orthorhombic CdHg2STe2 (100) (space group No. 44) (film 8.9 angstroms in thickness) was studied in SCAN+rVV10 (remark: doubtful: it includes the strain energy of another functional's geometry), where its surface energy γ equals 0.3 J m⁻².

Within r2SCAN, monoclinic Au4Ag3Sn2 (001) (space group No. 12) (film 17.1 angstroms in thickness) is found to have a surface energy γ of 0.9 J m⁻².

The (10-10) surface of La4AgZn2Al (space group R-3m) (4.6 Å film) was studied in r2SCAN, where its surface energy γ equals 0.9 J m⁻².

The (010) surface of SrZnO2 (space group Pna21) (10.8 Å film) was studied in PBEsol, where its surface energy γ equals 0.7 J m⁻².

Within PBEsol, orthorhombic HPN2 (100) (space group No. 19) (film 7.0 angstroms in thickness) is found to have a surface energy γ of 2.0 J m⁻².

Within LDA, trigonal YScCu2O4 (11-20) (space group No. 164) (film 8.4 angstroms in thickness) (remark: doubtful: it includes the strain energy of another functional's geometry) is found to have a surface energy γ of 1.1 J m⁻².

4H-Ag (11-20) (film 4.3 angstroms in thickness) was studied in PET-MAD-S 1.6 (machine-learned potential), where its surface energy γ equals 1.1 J m⁻². In experiments on Ag (Fm-3m), the mean surface energy is 1.14 J/m² (crystal-vapor).

Within r2SCAN, tetragonal NpAu2Si2 (100) (space group No. 139) (film 8.3 angstroms in thickness) (remark: doubtful: it includes the strain energy of another functional's geometry) is found to have a surface energy γ of 1.1 J m⁻².

Within optB86b-vdW, alpha′-Ag3In (111) (film 7.2 angstroms in thickness) (remark: doubtful: it includes the strain energy of another functional's geometry) is found to have a surface energy γ of 0.9 J m⁻².

Within PBEsol, tetragonal Cs4Cl3Br (100) (space group No. 139) (film 7.0 angstroms in thickness) is found to have a surface energy γ of 0.1 J m⁻².

tetragonal Zr2TaGe2 (100) (space group No. 127) (film 6.9 angstroms in thickness) was studied in PBEsol, where its surface energy γ equals 2.6 J m⁻².

tetragonal Ir3Ge (101) (space group No. 140) (film 6.6 angstroms in thickness) was studied in r2SCAN+SOC (remark: doubtful: it includes the strain energy of another functional's geometry), where its surface energy γ equals 2.0 J m⁻².

rhombohedral BeZn3Se4 (11-20) (space group No. 160) (film 5.8 angstroms in thickness) was studied in r2SCAN+rVV10, where its surface energy γ equals 0.6 J m⁻².

Within HSE06, cubic PdBiAs (001) (space group No. 198) (film 12.7 angstroms in thickness) (remark: doubtful: it includes the strain energy of another functional's geometry) is found to have a surface energy γ of 0.5 J m⁻².

Within PBEsol, the (11-20) surface of HfTiNbN3 (space group P3m1) (9.3 Å film) is found to have a surface energy γ of 2.7 J m⁻².

Within PBEsol, the (10-10) surface of Hf3NbAl2 (space group P-3m1) (8.3 Å film) is found to have a surface energy γ of 2.2 J m⁻².

Within PBEsol, orthorhombic TaRu6Ga5 (010) (space group No. 65) (film 12.8 angstroms in thickness) is found to have a surface energy γ of 2.1 J m⁻².

Within MACE-MPA-0 (machine-learned potential), monoclinic CaYAgS3 (100) (space group No. 11) (film 21.9 angstroms in thickness) is found to have a surface energy γ of 0.8 J m⁻².

tetragonal Sc5Al3 (100) (space group No. 139) (film 10.9 angstroms in thickness) was studied in LDA (remark: doubtful: it includes the strain energy of another functional's geometry), where its surface energy γ equals 1.4 J m⁻².

The (110) surface of LiNi2Si (space group Fm-3m) (7.7 Å film) was studied in r2SCAN+rVV10, where its surface energy γ equals 1.6 J m⁻².

trigonal SnTe2 (0001) (space group No. 164) (film 5.7 angstroms in thickness) was studied in PET-OMat-S (machine-learned potential), where its surface energy γ equals 0.2 J m⁻².

Within r2SCAN, rhombohedral AuCuSn2 (11-20) (space group No. 148) (film 11.0 angstroms in thickness) is found to have a surface energy γ of 0.7 J m⁻².

Within r2SCAN, the (100) surface of Zr4N5 (space group I4/m) (7.2 Å film) is found to have a surface energy γ of 1.6 J m⁻².

orthorhombic Ni2B (001) (space group No. 62) (film 12.5 angstroms in thickness) was studied in LDA (remark: doubtful: it includes the strain energy of another functional's geometry), where its surface energy γ equals 2.6 J m⁻².

Within r2SCAN, rhombohedral CdZn4SeTe4 (11-20) (space group No. 160) (film 4.3 angstroms in thickness) is found to have a surface energy γ of 0.2 J m⁻².

monoclinic SrCa2Cu9 (100) (space group No. 12) (film 12.6 angstroms in thickness) was studied in HISS (remark: doubtful: it includes the strain energy of another functional's geometry), where its surface energy γ equals 0.8 J m⁻².

orthorhombic Zr3Ti2N5 (010) (space group No. 71) (film 8.9 angstroms in thickness) was studied in HSE12s (remark: doubtful: it includes the strain energy of another functional's geometry), where its surface energy γ equals 1.5 J m⁻².

tetragonal BaCuSeF (100) (space group No. 129) (film 4.2 angstroms in thickness) was studied in r2SCAN, where its surface energy γ equals 0.5 J m⁻².

orthorhombic Pd2Ni3GeSi3 (010) (space group No. 38) (film 10.7 angstroms in thickness) was studied in vdW-DF3-opt2 (remark: doubtful: it includes the strain energy of another functional's geometry), where its surface energy γ equals 1.7 J m⁻².

monoclinic LaAuS2 (010) (space group No. 12) (film 4.6 angstroms in thickness) was studied in HSE06 (remark: doubtful: it includes the strain energy of another functional's geometry), where its surface energy γ equals 0.4 J m⁻².

Within MS1, monoclinic ScVO4 (010) (space group No. 13) (film 15.6 angstroms in thickness) (remark: doubtful: it includes the strain energy of another functional's geometry) is found to have a surface energy γ of 0.3 J m⁻².

Within TM, tetragonal Na3SbS4 (001) (film 10.8 angstroms in thickness) (remark: doubtful: it includes the strain energy of another functional's geometry) is found to have a surface energy γ of 0.4 J m⁻².